We ran DFT-HSE06 on YPdBi2 (P4/nmm) and found that its computed bandgap energy is 0.00 eV.